Simulation summary

beta-silicon nitride (P6₃/m), Al–Si complex (Al_{Si}–Si_{N}), on the N site with 3 Si neighbours at a mean 1.73 Å, net spin 0 μB at charge +2 and 1 μB at charge +1 by DD-r²SCAN (remark: it has rearranged away from the named sites; one charge is never the lowest (negative U)) → transition level above valence band (+2/+1) 2.23 eV, transition level below conduction band (+2/+1) 4.72 eV